DFT results

With HSE06, we obtain for AlSbO4 [P2/c] a calculated smallest direct gap of 4.18 eV and a calculated E_gap with SO coupling of 4.18 eV.
Calculations on NiTlO3(121) surface [Pnma] with r²SCAN yield a vacuum work function of 6.04 eV.
Calculations on PbBi2TeO14Se2 [P-31c] with HSE06 yield a calculated band gap E_g of 2.94 eV.
Calculations on Al3BC [P6_3mc] with r²SCAN yield a net spin moment of 0.00 μB/atom.
Calculations on TaTi2B6 [P6/mmm] with r²SCAN yield an enthalpy of formation of -1.01 eV/atom.
With r2SCAN+D4, we obtain for TeSe4 [Cc] a net spin moment of 0.00 μB/atom.
Calculations on KSbP2O8 [R-3] with r²SCAN yield an enthalpy of formation of -2.17 eV/atom.
Calculations on InGeAsO6 [P312] with r2SCAN+rVV10 yield an energy of the next band above the CBM at the same k-point, relative to the CBM of 4.05 eV, a minimum VB1–VB2 splitting over states near the VBM of 0.04 eV, an effective hole mass m_h* along the direction of smallest mass of 1.91 m0, a m_h* along the heaviest direction of 12.84 m0, a depth of the highest opposite-spin valence state below the valence band maximum of 0.00 eV and a splitting between the top two valence bands at the VBM of 0.30 eV.